Simulation summary

At the PBE level, Ta2O5 in Cmmm (-1% [010] uniaxial strain) shows an a of 3.893 Å, a cell length b of 13.02 Å, a c-axis length of 3.891 Å, a crystallographic density Dx of 7.443 g/cm^3, an average nearest-neighbor distance ⟨dNN⟩ of 1.947 Å and a minimum first-shell distance around O of 1.907 Å. Measurements on unstrained Ta2O5 (rhombic) find a density of 8.2 g/cm³. At the PBEsol level, Nb2MoVO8 in Pm (-2% [100] uniaxial strain) shows an a of 4.700 Å, a cell length b of 2.879 Å, a c-axis length of 9.718 Å, a crystallographic density Dx of 5.818 g/cm^3, an average nearest-neighbor distance ⟨dNN⟩ of 1.962 Å and a minimum first-shell distance around Nb of 1.937 Å.